formula; symmetry; case; functional; remark; result
Sr3CaAl8; P3m1; -; LAK; -; average DOS within approximately ±0.4 eV of the Fermi level 0.442 states/eV per atom
TaW2MoSe8; P-6m2; -; r2SCAN; -; average DOS within approximately ±0.4 eV of the Fermi level 0.204 states/eV per atom
calcite-type TiBO3; -; Mn(Ti), 1/8 substitution; PBEsol; -; "average DOS within approximately ±0.4 eV of the Fermi level 0.440 states/eV per atom; electron spin polarization in an energy window around EF 94.49 %; total spin magnetic moment of the cell 11 μ_B; maximum site-projected spin moment 4.201 μ_B"
Mo3TiTe8; Pmm2; Sb(Te) (site 3 of 4), 1/16 substitution; LDA; -; average DOS within approximately ±0.4 eV of the Fermi level 0.493 states/eV per atom
4Hb-TaS2; -; Se(S) (site 1 of 2), 1/24 substitution; r2SCAN; -; average DOS within approximately ±0.4 eV of the Fermi level 0.504 states/eV per atom
Ag3Cu; P63/mmc; -; PBEsol; -; "average DOS within approximately ±0.4 eV of the Fermi level 0.309 states/eV per atom; mixing energy relative to Ag and Cu in the P63/mmc structure 68.97 meV atom⁻¹"
CoV3; Pm-3n; Hf(V), 1/24 substitution; HSE06; -; average DOS within approximately ±0.4 eV of the Fermi level 0.489 states/eV per atom
θ-MnN; I4/mmm; Zn(Mn), 1/16 substitution; PBEsol; -; "average DOS within approximately ±0.4 eV of the Fermi level 0.504 states/eV per atom; electron spin polarization in an energy window around EF 1.32 %; total spin magnetic moment of the cell 4.272 μ_B; maximum site-projected spin moment 2.819 μ_B"
GaPd2LaGe; P4/nmm; -; PBEsol; -; average DOS within approximately ±0.4 eV of the Fermi level 0.673 states/eV per atom
Ag2Au9Mn; P4/mmm; -; r2SCAN; not the ground state; "average DOS within approximately ±0.4 eV of the Fermi level 0.307 states/eV per atom; electron spin polarization in an energy window around EF -11.50 %; maximum site-projected spin moment 4.473 μ_B"
Cu2SrO3; Pmmn; As(O) (6-fold site), 1/24 substitution; HSE03; -; average DOS within approximately ±0.4 eV of the Fermi level 0.241 states/eV per atom
Ag2Au7; P-31m; V(Au)^{0} (next to 2 Ag and 10 Au), calculated in a cell of 27 atoms; PBEsol; doubtful; average DOS within approximately ±0.4 eV of the Fermi level 0.334 states/eV per atom
RaCrS2; P4/nmm; Se substituting for S (6-fold site), 1 in 16; N12; -; "average DOS within approximately ±0.4 eV of the Fermi level 0.325 states/eV per atom; electron spin polarization in an energy window around EF 26.59 %; total spin magnetic moment of the cell 31.19 μ_B; maximum site-projected spin moment 3.340 μ_B"
Pt2LaGe; Pnma; -; HISS; -; average DOS within approximately ±0.4 eV of the Fermi level 0.255 states/eV per atom
Ag2Mg3Sr; P6/mmm; N(i)^{0}, calculated in a cell of 36 atoms; HISS; -; average DOS within approximately ±0.4 eV of the Fermi level 0.399 states/eV per atom
Bi3Ni; Pnma; -; r2SCAN; -; average DOS within approximately ±0.4 eV of the Fermi level 0.464 states/eV per atom
Ta2Si; I4/mcm; Ti(Ta), 1/16 substitution; optB88-vdW; -; average DOS within approximately ±0.4 eV of the Fermi level 0.606 states/eV per atom
Pt2PdCu3; P4/mmm; neutral Cu vacancy (next to 4 Cu, 4 Pd and 4 Pt), 54-atom cell; r2SCAN; -; average DOS within approximately ±0.4 eV of the Fermi level 0.995 states/eV per atom
Ti5O9; P-1; Mg(Ti) (site 1 of 6), 1/10 substitution; HSE06; -; "average DOS within approximately ±0.4 eV of the Fermi level 0.110 states/eV per atom; electron spin polarization in an energy window around EF 64.40 %; total spin magnetic moment of the cell 2 μ_B; maximum site-projected spin moment 0.446 μ_B"
AlAg3; C2/c; V(Ag)^{0} (next to 8 Ag and 4 Al), calculated in a cell of 32 atoms; PBEsol; -; average DOS within approximately ±0.4 eV of the Fermi level 0.301 states/eV per atom
Ti2Ba3S7; I4/mmm; P(S) (site 3 of 3), 1/14 substitution; PBEsol; -; average DOS within approximately ±0.4 eV of the Fermi level 0.267 states/eV per atom
Ge5Si2C; Cm; -; HSE06; -; average DOS within approximately ±0.4 eV of the Fermi level 0.027 states/eV per atom
BaSb2P; C2/m; K(Ba), 1/8 substitution; PBEsol; -; average DOS within approximately ±0.4 eV of the Fermi level 0.295 states/eV per atom
InYb; Pm-3m; Xe(i)^{0}, calculated in a cell of 32 atoms; r2SCAN+D4; doubtful: the average over energy may be far from the value at the Fermi level itself, and can even change the other way; average DOS within approximately ±0.4 eV of the Fermi level 4.545 states/eV per atom